| crystal | space group | system | functional | remark | result |
|---|---|---|---|---|---|
| CuFe₄Hf₅ | P4/mmm | - | optB88-vdW | - | density of states within about 0.2 eV of the Fermi level 0.481 states/eV per atom |
| Pt₂B | Pnnm | - | LDA | - | density of states within about 0.2 eV of the Fermi level 0.251 states/eV per atom |
| CuCo | Pm3̄m | - | MS-B86bl | - | density of states within about 0.2 eV of the Fermi level 0.910 states/eV per atom; mean Fermi velocity 3.454 10⁵ m/s; spin polarisation near the Fermi level -63.60 %; largest spin moment on one atom 1.730 μB |
| ZnPdO₂ | R3̄m | - | SCAN+rVV10 | - | density of states within about 0.2 eV of the Fermi level 0.653 states/eV per atom; mean Fermi velocity 3.856 10⁵ m/s |
| GaAuCu₂Se₄ | I4̄2m | biaxial ε∥ = +2%, (100) plane | r2SCAN | doubtful: the average over energy may be far from the value at the Fermi level itself, and can even change the other way | density of states within about 0.2 eV of the Fermi level 0.602 states/eV per atom |
| GaMg | C2/m | - | PBEsol | - | density of states within about 0.2 eV of the Fermi level 0.374 states/eV per atom; mean Fermi velocity 10.81 10⁵ m/s |
| scandium digermanide | C2/m | - | SCAN+rVV10 | - | density of states within about 0.2 eV of the Fermi level 0.294 states/eV per atom |
| Mo₃W | P2/m | uniaxially strained by +0.75% along [001] | PBEsol | - | density of states within about 0.2 eV of the Fermi level 0.591 states/eV per atom; mean Fermi velocity 7.068 10⁵ m/s; energy relative to the unstrained cell 0.904 meV/atom; uniaxial stress, positive in tension 2.660 GPa |
| IrNi5 | P-62m | -1.5% biaxial strain in the (0001) plane | PBEsol | - | density of states within about 0.2 eV of the Fermi level 1.603 states/eV per atom; spin polarisation near the Fermi level -45.88 %; largest spin moment on one atom 0.671 μB; orbital moment of the most magnetic element 0.056 μB; energy relative to the unstrained cell 7.344 meV/atom; mean in-plane stress, positive in tension -7.393 GPa |
| TiNa₂N₂ | P3̄m1 | - | PBEsol | - | density of states within about 0.2 eV of the Fermi level 0.248 states/eV per atom; shear modulus (Hill average) 20.66 GPa; Young's modulus (Hill average) 53.81 GPa; elastic constant C11 185.6 GPa; elastic constant C12 47.33 GPa; elastic constant C13 7.28 GPa |
| LuZrFeGe2 | C2/m | - | HSE06 | - | density of states within about 0.2 eV of the Fermi level 0.422 states/eV per atom |
| V3Co | Pm-3n | - | PBEsol | - | density of states within about 0.2 eV of the Fermi level 0.769 states/eV per atom |
| Au3Cu7 | C2/m | -1.2% uniaxial strain along [100] | HSE06 | - | density of states within about 0.2 eV of the Fermi level 0.218 states/eV per atom |
| A15 V₃Sb | - | - | WC | doubtful: the average over energy may be far from the value at the Fermi level itself, and can even change the other way | density of states within about 0.2 eV of the Fermi level 0.632 states/eV per atom |
| Sn₄CSi₃ | Amm2 | - | revTPSS | - | density of states within about 0.2 eV of the Fermi level 0.105 states/eV per atom |
| D022 NbAl3 | I4/mmm | +2% biaxial strain in the (110) plane, other dimensions held | r2SCAN | - | density of states within about 0.2 eV of the Fermi level 0.154 states/eV per atom; mean Fermi velocity 2.916 10⁵ m/s; energy relative to the unstrained cell 13.51 meV/atom; mean in-plane stress, positive in tension 6.534 GPa |
| Al₆Ru₂Mo | Fmmm | - | LDA | - | density of states within about 0.2 eV of the Fermi level 0.698 states/eV per atom |
| Nb3V | Cmcm | - | r2SCAN | - | density of states within about 0.2 eV of the Fermi level 1.420 states/eV per atom |
| α-SnO | P4/nmm | - | r2SCAN+rVV10 | - | density of states within about 0.2 eV of the Fermi level 0.035 states/eV per atom |
| Al₂Cr₃NbC₂ | P3m1 | - | MS-PBEl | - | density of states within about 0.2 eV of the Fermi level 0.584 states/eV per atom |
| SnCuPtSc | F4̄3m | - | HSE12s | - | density of states within about 0.2 eV of the Fermi level 0.226 states/eV per atom; mean Fermi velocity 6.069 10⁵ m/s |
| Ir₄FeLa₂Ge₃ | P4̄m2 | - | PBEsol+SOC | not the ground state | density of states within about 0.2 eV of the Fermi level 0.604 states/eV per atom; largest spin moment on one atom 2.489 μB; largest orbital moment on one atom, in size 0.089 μB |
| TiAl2 | Cmmm | +0.75% biaxial strain in the (100) plane | N12 | - | density of states within about 0.2 eV of the Fermi level 0.434 states/eV per atom; energy relative to the unstrained cell 0.718 meV/atom; mean in-plane stress, positive in tension 1.639 GPa |
| InNaAs | C2/m | - | PBEsol | - | density of states within about 0.2 eV of the Fermi level 0.101 states/eV per atom |
| nickeline (nickel arsenide) | P6₃/mmc | - | r2SCAN+SOC | - | density of states within about 0.2 eV of the Fermi level 0.497 states/eV per atom; mean Fermi velocity 6.003 10⁵ m/s |
| AgPd₂RhMg₄ | R3̄m | - | r2SCAN | - | density of states within about 0.2 eV of the Fermi level 0.400 states/eV per atom |
| GeSiC2 | R3m | at 3 GPa | GFN1-xTB (tight binding) | - | density of states within about 0.2 eV of the Fermi level 0.199 states/eV per atom |
| beta-diniobium carbide | - | under an applied pressure of 9 GPa | AM05 | - | density of states within about 0.2 eV of the Fermi level 0.436 states/eV per atom |
| CrMn₂Si | I4/mmm | - | r2SCAN | doubtful: it relaxed to a cell whose proportions differ from the given one's by over 8% | density of states within about 0.2 eV of the Fermi level 0.480 states/eV per atom; spin polarisation near the Fermi level 8.41 %; largest spin moment on one atom 2.803 μB; orbital moment of the most magnetic element 0.010 μB |
| Hf2TaS5Te | P3m1 | +1.6% biaxial strain in the (0001) plane, other dimensions held | r2SCAN+D3(BJ) | - | density of states within about 0.2 eV of the Fermi level 0.363 states/eV per atom; mean in-plane stress, positive in tension 2.280 GPa |
| PdPtFe₄ | F4̄3m | - | LDA | - | density of states within about 0.2 eV of the Fermi level 0.795 states/eV per atom; spin polarisation near the Fermi level -4.32 %; largest spin moment on one atom 2.171 μB |
| AlB2-type niobium diboride | - | - | WC | - | density of states within about 0.2 eV of the Fermi level 0.341 states/eV per atom; mean Fermi velocity 8.208 10⁵ m/s |